Relaxed structures from a DFT study of the step Si2H6(g) → SiH3* + SiH3* (at the two atoms of one dimer (bare Si and bare Si)) on otherwise H-covered Si0.75Ge0.25(001)-2×1

They can include metastable forms, forms that only their symmetry keeps from distorting, and reference structures, such as a clean host or a free molecule. Many lattices were held, and may come from another functional. Learned potentials proposed many of the starting structures, and made any amorphous part.

A slab (27 Ge, 52 H and 87 Si atoms), relaxed in r2SCAN+rVV10 with the first 64 atoms held:
166
Lattice="15.5313 0 0 0 15.5313 0 0 0 22" pbc="T T F"
H 1.941 0.808 4.782
H 5.824 0.808 4.782
H 9.707 0.808 4.782
H 13.59 0.77 4.75
H 1.941 3.074 4.782
H 5.824 3.074 4.782
H 9.707 3.074 4.782
H 13.59 3.112 4.75
H 1.941 4.691 4.782
H 5.824 4.691 4.782
H 9.707 4.653 4.75
H 13.59 4.653 4.75
H 1.941 6.957 4.782
H 5.824 6.957 4.782
H 9.707 6.995 4.75
H 13.59 6.995 4.75
H 1.941 8.536 4.75
H 5.824 8.574 4.782
H 9.707 8.574 4.782
H 13.59 8.574 4.782
H 5.824 10.84 4.782
H 9.707 10.84 4.782
H 13.59 10.84 4.782
H 1.941 10.878 4.75
H 1.941 12.457 4.782
H 5.824 12.457 4.782
H 9.707 12.457 4.782
H 13.59 12.457 4.782
H 1.941 14.723 4.782
H 5.824 14.723 4.782
H 9.707 14.723 4.782
H 13.59 14.723 4.782
Si 1.941 1.941 5.75
Si 5.824 1.941 5.75
Si 9.707 1.941 5.75
Ge 13.59 1.941 5.75
Si 1.941 5.824 5.75
Si 5.824 5.824 5.75
Ge 9.707 5.824 5.75
Ge 13.59 5.824 5.75
Ge 1.941 9.707 5.75
Si 5.824 9.707 5.75
Si 9.707 9.707 5.75
Si 13.59 9.707 5.75
Si 1.941 13.59 5.75
Si 5.824 13.59 5.75
Si 9.707 13.59 5.75
Si 13.59 13.59 5.75
Si 0 1.941 7.123
Ge 3.883 1.941 7.123
Si 7.766 1.941 7.123
Si 11.649 1.941 7.123
Ge 0 5.824 7.123
Si 3.883 5.824 7.123
Si 7.766 5.824 7.123
Si 11.649 5.824 7.123
Si 0 9.707 7.123
Si 3.883 9.707 7.123
Si 7.766 9.707 7.123
Si 11.649 9.707 7.123
Ge 0 13.59 7.123
Ge 3.883 13.59 7.123
Si 7.766 13.59 7.123
Si 11.649 13.59 7.123
Si 7.736 0 8.482
Si 15.504 0.029 8.504
Si 3.896 3.911 8.494
Si 7.707 3.885 8.459
Si 11.697 3.882 8.459
Si 15.502 3.854 8.5
Si 0.007 7.795 8.487
Si 3.901 7.768 8.473
Ge 7.728 7.764 8.518
Ge 11.663 7.767 8.505
Si -0.001 11.619 8.488
Si 3.894 11.622 8.487
Si 7.762 11.647 8.461
Si 11.662 11.649 8.461
Ge 11.681 15.53 8.519
Ge 3.914 15.528 8.568
Si 1.901 0.007 9.82
Si 1.933 3.884 9.773
Ge 9.701 3.882 9.769
Si 1.952 7.77 9.772
Si 9.704 7.773 9.84
Si 1.947 11.638 9.777
Si 9.712 11.648 9.753
Si 9.672 15.527 9.795
Si 13.583 3.845 9.913
Si 5.813 3.887 9.894
Si 5.777 7.765 9.926
Ge 5.835 11.667 9.93
Ge 13.593 11.65 9.935
Si 13.625 0.01 9.961
Ge 13.633 7.793 9.966
Si 5.871 15.508 9.965
Si 9.706 1.92 11.112
Si 1.929 1.958 11.098
Si 1.921 5.824 11.083
Si 9.721 5.836 11.127
Si 1.943 9.703 11.095
Si 9.73 9.731 11.098
Si 1.942 13.58 11.093
Si 9.69 13.578 11.072
Si 13.555 1.94 11.336
Ge 5.798 1.954 11.35
Si 13.635 13.615 11.344
Ge 5.784 5.819 11.351
Ge 13.596 5.782 11.38
Ge 5.829 9.681 11.391
Si 13.599 9.727 11.407
Si 5.846 13.608 11.38
Si 11.529 1.94 12.587
Ge 0.076 1.958 12.625
Si 3.724 1.975 12.599
Si 0.14 5.824 12.617
Si 3.712 5.821 12.6
Si 11.519 5.823 12.621
Si 0.125 9.711 12.599
Si 3.738 9.674 12.615
Si 7.933 9.718 12.609
Si 11.542 9.709 12.604
Si 0.126 13.576 12.594
Si 3.777 13.594 12.568
Si 7.9 13.57 12.597
Ge 11.559 13.592 12.589
Ge 7.882 1.92 12.661
Ge 7.885 5.859 12.658
Ge 3.149 0.003 13.837
Si 10.925 0.02 13.825
Si 3.139 3.896 13.826
Si 10.988 3.875 13.832
Si 3.125 7.75 13.819
Si 0.722 7.773 13.811
Si 10.948 7.775 13.83
Si 0.705 11.646 13.816
Si 8.513 11.65 13.816
Si 10.92 11.628 13.828
Ge 3.156 11.65 13.841
Si 0.701 15.499 13.827
Si 8.523 15.47 13.845
Si 0.739 3.916 13.858
Ge 8.547 3.885 13.945
Si 8.541 7.83 13.868
H 11.472 0.017 15.214
H 3.702 3.897 15.208
H 11.581 3.851 15.202
H 3.649 7.737 15.215
H 0.196 7.774 15.207
H 0.164 11.645 15.207
H 11.451 11.649 15.223
H 7.975 11.656 15.209
H 8.002 15.441 15.243
H 0.169 15.482 15.22
H 0.208 3.931 15.252
H 3.71 11.67 15.283
H 3.71 15.526 15.276
H 8.02 3.875 15.397
H 13.252 7.448 15.986
Si 11.793 7.731 16.007
Si 7.688 7.899 16.039
H 6.239 8.232 15.988
H 7.853 6.587 16.714
H 11.565 9.027 16.694
H 11.113 6.658 16.78
H 8.386 8.937 16.841

A slab (27 Ge, 52 H and 87 Si atoms), relaxed in rev-vdW-DF2 with the first 64 atoms held:
166
Lattice="15.5313 0 0 0 15.5313 0 0 0 22" pbc="T T F"
H 1.941 0.808 4.782
H 5.824 0.808 4.782
H 9.707 0.808 4.782
H 13.59 0.77 4.75
H 1.941 3.074 4.782
H 5.824 3.074 4.782
H 9.707 3.074 4.782
H 13.59 3.112 4.75
H 1.941 4.691 4.782
H 5.824 4.691 4.782
H 9.707 4.653 4.75
H 13.59 4.653 4.75
H 1.941 6.957 4.782
H 5.824 6.957 4.782
H 9.707 6.995 4.75
H 13.59 6.995 4.75
H 1.941 8.536 4.75
H 5.824 8.574 4.782
H 9.707 8.574 4.782
H 13.59 8.574 4.782
H 5.824 10.84 4.782
H 9.707 10.84 4.782
H 13.59 10.84 4.782
H 1.941 10.878 4.75
H 1.941 12.457 4.782
H 5.824 12.457 4.782
H 9.707 12.457 4.782
H 13.59 12.457 4.782
H 1.941 14.723 4.782
H 5.824 14.723 4.782
H 9.707 14.723 4.782
H 13.59 14.723 4.782
Si 1.941 1.941 5.75
Si 5.824 1.941 5.75
Si 9.707 1.941 5.75
Ge 13.59 1.941 5.75
Si 1.941 5.824 5.75
Si 5.824 5.824 5.75
Ge 9.707 5.824 5.75
Ge 13.59 5.824 5.75
Ge 1.941 9.707 5.75
Si 5.824 9.707 5.75
Si 9.707 9.707 5.75
Si 13.59 9.707 5.75
Si 1.941 13.59 5.75
Si 5.824 13.59 5.75
Si 9.707 13.59 5.75
Si 13.59 13.59 5.75
Si 0 1.941 7.123
Ge 3.883 1.941 7.123
Si 7.766 1.941 7.123
Si 11.649 1.941 7.123
Ge 0 5.824 7.123
Si 3.883 5.824 7.123
Si 7.766 5.824 7.123
Si 11.649 5.824 7.123
Si 0 9.707 7.123
Si 3.883 9.707 7.123
Si 7.766 9.707 7.123
Si 11.649 9.707 7.123
Ge 0 13.59 7.123
Ge 3.883 13.59 7.123
Si 7.766 13.59 7.123
Si 11.649 13.59 7.123
Si 7.737 0 8.496
Si 15.504 0.035 8.524
Si 15.503 3.847 8.52
Si 3.889 3.918 8.512
Si 7.701 3.885 8.468
Si 11.701 3.882 8.467
Si 0.017 7.802 8.505
Si 3.896 7.769 8.485
Ge 7.727 7.764 8.543
Ge 11.66 7.768 8.528
Si 0.007 11.612 8.506
Si 3.888 11.616 8.504
Si 7.769 11.647 8.471
Si 11.658 11.649 8.471
Ge 11.68 15.529 8.544
Ge 3.912 15.526 8.606
Si 1.93 3.884 9.809
Ge 9.699 3.881 9.797
Si 1.956 7.772 9.809
Si 1.949 11.636 9.816
Si 9.714 11.649 9.782
Si 9.662 15.525 9.836
Si 1.89 0.008 9.869
Si 13.581 3.836 9.934
Si 5.809 3.888 9.909
Si 9.703 7.774 9.891
Si 13.633 0.013 9.997
Si 5.764 7.766 9.952
Ge 13.644 7.799 10.004
Ge 5.838 11.673 9.956
Ge 13.594 11.651 9.964
Si 5.884 15.502 10.001
Si 1.915 5.825 11.131
Si 1.944 9.702 11.149
Si 9.735 9.738 11.148
Si 1.942 13.577 11.147
Si 9.686 13.574 11.119
Si 9.701 1.916 11.166
Si 1.923 1.962 11.152
Si 9.724 5.834 11.183
Si 13.543 1.941 11.376
Ge 5.79 1.958 11.391
Ge 5.774 5.817 11.39
Ge 13.599 5.769 11.428
Ge 5.831 9.678 11.442
Si 5.854 13.611 11.432
Si 13.647 13.621 11.386
Si 13.601 9.733 11.465
Si 11.527 1.941 12.645
Si 3.785 13.596 12.625
Ge 7.874 1.916 12.74
Ge 0.06 1.963 12.695
Si 3.715 1.984 12.662
Si 0.144 5.825 12.685
Si 3.702 5.82 12.662
Si 11.52 5.819 12.688
Ge 7.879 5.864 12.73
Si 0.124 9.711 12.662
Si 3.737 9.668 12.683
Si 7.942 9.722 12.672
Si 11.547 9.71 12.666
Si 0.125 13.571 12.656
Si 7.903 13.565 12.66
Ge 11.567 13.591 12.651
Ge 3.152 0.004 13.923
Si 10.932 0.026 13.906
Si 0.736 3.925 13.949
Si 3.143 3.9 13.907
Si 11.009 3.872 13.915
Si 3.125 7.747 13.898
Si 0.715 7.775 13.889
Si 8.549 7.842 13.948
Si 10.959 7.775 13.901
Si 0.69 11.644 13.897
Si 8.511 11.649 13.896
Si 10.926 11.621 13.911
Ge 3.161 11.652 13.929
Si 0.685 15.49 13.91
Si 8.524 15.456 13.932
Ge 8.55 3.887 14.056
H 11.497 0.026 15.301
H 11.635 3.846 15.284
H 3.731 3.902 15.293
H 3.667 7.73 15.302
H 0.172 7.777 15.292
H 0.126 11.644 15.293
H 11.47 11.639 15.315
H 7.957 11.654 15.297
H 7.991 15.417 15.339
H 0.135 15.466 15.31
H 0.191 3.947 15.351
H 3.734 11.675 15.388
H 3.735 15.527 15.377
H 8.016 3.88 15.529
H 13.295 7.461 16.049
H 6.205 8.23 16.046
Si 11.823 7.732 16.082
Si 7.669 7.913 16.12
H 7.845 6.592 16.801
H 11.582 9.036 16.777
H 11.15 6.641 16.858
H 8.351 8.971 16.931

A slab (27 Ge, 52 H and 87 Si atoms), relaxed in PBEsol with the first 64 atoms held:
166
Lattice="15.5313 0 0 0 15.5313 0 0 0 22" pbc="T T F"
H 1.941 0.808 4.782
H 5.824 0.808 4.782
H 9.707 0.808 4.782
H 13.59 0.77 4.75
H 1.941 3.074 4.782
H 5.824 3.074 4.782
H 9.707 3.074 4.782
H 13.59 3.112 4.75
H 1.941 4.691 4.782
H 5.824 4.691 4.782
H 9.707 4.653 4.75
H 13.59 4.653 4.75
H 1.941 6.957 4.782
H 5.824 6.957 4.782
H 9.707 6.995 4.75
H 13.59 6.995 4.75
H 1.941 8.536 4.75
H 5.824 8.574 4.782
H 9.707 8.574 4.782
H 13.59 8.574 4.782
H 5.824 10.84 4.782
H 9.707 10.84 4.782
H 13.59 10.84 4.782
H 1.941 10.878 4.75
H 1.941 12.457 4.782
H 5.824 12.457 4.782
H 9.707 12.457 4.782
H 13.59 12.457 4.782
H 1.941 14.723 4.782
H 5.824 14.723 4.782
H 9.707 14.723 4.782
H 13.59 14.723 4.782
Si 1.941 1.941 5.75
Si 5.824 1.941 5.75
Si 9.707 1.941 5.75
Ge 13.59 1.941 5.75
Si 1.941 5.824 5.75
Si 5.824 5.824 5.75
Ge 9.707 5.824 5.75
Ge 13.59 5.824 5.75
Ge 1.941 9.707 5.75
Si 5.824 9.707 5.75
Si 9.707 9.707 5.75
Si 13.59 9.707 5.75
Si 1.941 13.59 5.75
Si 5.824 13.59 5.75
Si 9.707 13.59 5.75
Si 13.59 13.59 5.75
Si 0 1.941 7.123
Ge 3.883 1.941 7.123
Si 7.766 1.941 7.123
Si 11.649 1.941 7.123
Ge 0 5.824 7.123
Si 3.883 5.824 7.123
Si 7.766 5.824 7.123
Si 11.649 5.824 7.123
Si 0 9.707 7.123
Si 3.883 9.707 7.123
Si 7.766 9.707 7.123
Si 11.649 9.707 7.123
Ge 0 13.59 7.123
Ge 3.883 13.59 7.123
Si 7.766 13.59 7.123
Si 11.649 13.59 7.123
Si 7.735 0 8.482
Si 15.503 0.031 8.506
Si 3.895 3.913 8.496
Si 7.704 3.886 8.458
Si 11.7 3.882 8.458
Si 15.501 3.852 8.503
Si 0.009 7.797 8.489
Si 3.901 7.768 8.472
Ge 7.726 7.764 8.524
Ge 11.663 7.767 8.511
Si -0.001 11.617 8.49
Si 3.893 11.62 8.488
Si 7.763 11.647 8.46
Si 11.661 11.649 8.46
Ge 11.682 15.53 8.525
Ge 3.914 15.527 8.579
Si 1.896 0.008 9.83
Si 1.933 3.884 9.776
Ge 9.701 3.883 9.772
Si 1.954 7.77 9.775
Si 1.947 11.637 9.781
Si 9.712 11.648 9.756
Si 9.668 15.526 9.802
Si 13.582 3.842 9.914
Si 5.811 3.887 9.893
Si 5.771 7.765 9.929
Si 9.703 7.774 9.851
Ge 5.836 11.669 9.933
Ge 13.592 11.65 9.938
Si 13.628 0.012 9.967
Ge 13.638 7.796 9.975
Si 5.877 15.506 9.971
Si 9.704 1.918 11.121
Si 1.926 1.961 11.106
Si 1.919 5.825 11.087
Si 9.724 5.837 11.139
Si 1.942 9.702 11.101
Si 9.731 9.734 11.108
Si 1.941 13.579 11.099
Si 9.688 13.576 11.078
Si 13.551 1.941 11.34
Si 13.639 13.617 11.347
Ge 5.795 1.955 11.354
Ge 5.781 5.818 11.355
Ge 13.598 5.777 11.388
Ge 5.829 9.679 11.399
Si 13.599 9.73 11.417
Si 5.848 13.608 11.387
Si 11.528 1.941 12.592
Ge 0.071 1.96 12.633
Si 3.72 1.977 12.605
Si 0.144 5.824 12.624
Si 3.708 5.821 12.605
Si 11.521 5.823 12.634
Si 0.125 9.711 12.604
Si 3.735 9.673 12.621
Si 7.935 9.718 12.619
Si 11.543 9.708 12.613
Si 0.126 13.574 12.598
Si 3.778 13.595 12.57
Si 7.9 13.568 12.602
Ge 11.561 13.593 12.594
Ge 7.879 1.918 12.673
Ge 7.884 5.863 12.669
Ge 3.146 0.002 13.843
Si 10.921 0.023 13.829
Si 3.135 3.897 13.831
Si 10.987 3.873 13.838
Si 3.119 7.749 13.823
Si 0.722 7.774 13.814
Si 10.949 7.776 13.841
Si 0.708 11.646 13.818
Si 10.916 11.626 13.832
Ge 3.154 11.651 13.848
Si 8.518 11.651 13.821
Si 0.704 15.497 13.828
Si 0.745 3.919 13.866
Si 8.548 7.834 13.882
Si 8.528 15.464 13.851
Ge 8.551 3.886 13.96
H 11.47 0.019 15.232
H 11.583 3.847 15.221
H 3.702 3.899 15.226
H 3.654 7.738 15.231
H 0.183 7.773 15.221
H 0.164 11.646 15.223
H 11.447 11.645 15.242
H 7.982 11.657 15.229
H 0.17 15.477 15.237
H 0.213 3.936 15.275
H 3.707 11.673 15.304
H 8.008 15.431 15.264
H 3.707 15.524 15.297
H 8.028 3.88 15.428
H 13.27 7.489 16.004
Si 11.791 7.745 16.023
H 6.23 8.198 16.012
Si 7.7 7.893 16.06
H 7.892 6.569 16.739
H 11.536 9.05 16.716
H 11.125 6.649 16.803
H 8.385 8.954 16.87
